First-principles data

| compound | symmetry | case | theory | remark | result |
|---|---|---|---|---|---|
| WNb4Ta4 | I4/mmm | gap: HSE06 | Meep, on r2SCAN | - | mask's difference in best focus between two pitches 12.9 nm; contrast of the mask's dense lines 90.2 % |
| HfBi | Cmcm | gap: HSE06 | Meep, on r2SCAN | - | mask's difference in best focus between two pitches 9.9 nm; contrast of the mask's dense lines 91.6 % |
| AgNiPd2O6 | C2/m | gap: own | Meep, on r2SCAN | - | mask's difference in best focus between two pitches 10.0 nm; contrast of the mask's dense lines 95.4 % |
| La2C | R-3m | gap: HSE06 | an index that was given by hand | with an index that was given by hand | mask's difference in best focus between two pitches 8.0 nm; thickness for an optical density of 3 at 193 nm 97 nm; contrast of the mask's dense lines 97.6 %; film's refractive index n at 193 nm 1.33; film's extinction coefficient k at 193 nm 1.13 |
| Bi2RuHf6 | P-62m | gap: HSE06 | Meep, on r2SCAN | - | mask's difference in best focus between two pitches 7.5 nm; contrast of the mask's dense lines 93.8 % |
| InS | P6_3/mmc | gap: HSE06 | Meep, on r2SCAN+rVV10 with the gap of HSE06 | - | mask's difference in best focus between two pitches 7.3 nm; contrast of the mask's dense lines 95.4 % |
| La2CaC | P-3m1 | gap: HSE06 | an index that was given by hand | with an index that was given by hand | mask's difference in best focus between two pitches 14.7 nm; thickness for an optical density of 3 at 193 nm 70 nm; contrast of the mask's dense lines 94.0 %; film's refractive index n at 193 nm 0.92; film's extinction coefficient k at 193 nm 1.62 |
| HgRh4Y3 | R-3m | gap: HSE06 | Meep, on PBEsol | - | mask's difference in best focus between two pitches 9.1 nm; contrast of the mask's dense lines 93.6 % |
| RuCr2 | I4/mmm | gap: HSE06 | Meep, on PBEsol | - | mask's difference in best focus between two pitches 14.8 nm; contrast of the mask's dense lines 91.2 % |
| Pd2Zr4O | Fd-3m | gap: HSE06 | Meep, on r2SCAN | - | mask's difference in best focus between two pitches 7.9 nm; contrast of the mask's dense lines 94.4 % |
| SnGe3 | P-4m2 | gap: HSE06 | an index that was given by hand | with an index that was given by hand | mask's difference in best focus between two pitches 10.8 nm; thickness for an optical density of 3 at 193 nm 46 nm; contrast of the mask's dense lines 92.1 %; film's refractive index n at 193 nm 1.30; film's extinction coefficient k at 193 nm 2.37 |
| Au2PtLu | Pmmn | gap: HSE06 | Meep, on r2SCAN | - | mask's difference in best focus between two pitches 7.8 nm; contrast of the mask's dense lines 94.9 % |
| AlGeSe | R-3m | gap: HSE06 | Meep, on r2SCAN with the gap of HSE06 | - | mask's difference in best focus between two pitches 7.6 nm; contrast of the mask's dense lines 92.4 % |
| SnSc4S2 | Cmcm | gap: HSE06 | Meep, on r2SCAN | - | mask's difference in best focus between two pitches 7.8 nm; contrast of the mask's dense lines 95.5 % |
| Cd4Te3S | Pmn2_1 | gap: HSE06 | Meep, on r2SCAN+rVV10 with the gap of HSE06 | - | mask's difference in best focus between two pitches 6.0 nm; contrast of the mask's dense lines 95.9 % |
| SnNi2Mg2 | P4/mbm | gap: HSE06 | an index that was given by hand | with an index that was given by hand | mask's difference in best focus between two pitches 15.2 nm; thickness for an optical density of 3 at 193 nm 65 nm; contrast of the mask's dense lines 93.3 %; film's refractive index n at 193 nm 0.87; film's extinction coefficient k at 193 nm 1.76 |
| CuCo8Zr3 | R3m | gap: HSE06 | an index that was given by hand | with an index that was given by hand | mask's difference in best focus between two pitches 8.9 nm; thickness for an optical density of 3 at 193 nm 50 nm; contrast of the mask's dense lines 93.4 %; film's refractive index n at 193 nm 1.49; film's extinction coefficient k at 193 nm 2.18 |
| Al2V | I4_1/amd | gap: HSE06 | Meep, on r2SCAN | - | mask's difference in best focus between two pitches 8.8 nm; contrast of the mask's dense lines 91.3 % |
| Rh6NdSb4 | P-6m2 | gap: HSE06 | Meep, on r2SCAN+rVV10 | - | mask's difference in best focus between two pitches 5.7 nm; contrast of the mask's dense lines 96.2 % |
| Al3Ru2 | P-3m1 | gap: HSE06 | an index that was given by hand | with an index that was given by hand | mask's difference in best focus between two pitches 8.4 nm; thickness for an optical density of 3 at 193 nm 69 nm; contrast of the mask's dense lines 95.4 %; film's refractive index n at 193 nm 1.40; film's extinction coefficient k at 193 nm 1.59 |
| Au6NaCs8 | R-3 | gap: HSE06 | Meep, on PBEsol | - | mask's difference in best focus between two pitches 9.8 nm; contrast of the mask's dense lines 98.1 % |
| AlHf3C2 MAX phase | - | gap: HSE06 | Meep, on r2SCAN | - | mask's difference in best focus between two pitches 6.3 nm; contrast of the mask's dense lines 96.4 % |
| Sc2PdO4 | I4/mmm | gap: HSE06 | an index that was given by hand | with an index that was given by hand | mask's difference in best focus between two pitches 17.4 nm; thickness for an optical density of 3 at 193 nm 70 nm; contrast of the mask's dense lines 99.8 %; film's refractive index n at 193 nm 5.90; film's extinction coefficient k at 193 nm 1.28 |
| IrSnTe | P2_1/c | gap: HSE06 | Meep, on r2SCAN+rVV10 with the gap of HSE06 | - | mask's difference in best focus between two pitches 8.9 nm; contrast of the mask's dense lines 92.6 % |
| CoPrSb2 | P4/nmm | gap: HSE06 | Meep, on r2SCAN | - | mask's difference in best focus between two pitches 8.9 nm; contrast of the mask's dense lines 93.3 % |
| Pt4Y | Imma | gap: HSE06 | Meep, on r2SCAN | - | mask's difference in best focus between two pitches 8.0 nm; contrast of the mask's dense lines 94.1 % |
| Y4AsTe3 | Cmmm | gap: HSE06 | Meep, on PBEsol | - | mask's difference in best focus between two pitches 7.8 nm; contrast of the mask's dense lines 93.8 % |
| Sn2InCo3 | P6/mmm | gap: HSE06 | an index that was given by hand | with an index that was given by hand | mask's difference in best focus between two pitches 16.6 nm; thickness for an optical density of 3 at 193 nm 44 nm; contrast of the mask's dense lines 91.7 %; film's refractive index n at 193 nm 0.60; film's extinction coefficient k at 193 nm 2.58 |
| Re7B3 | P6_3mc | gap: HSE06 | Meep, on r2SCAN | - | mask's difference in best focus between two pitches 5.9 nm; contrast of the mask's dense lines 94.0 % |
| tetragonal WB | - | gap: HSE06 | Meep, on r2SCAN | - | mask's difference in best focus between two pitches 5.4 nm; contrast of the mask's dense lines 95.3 % |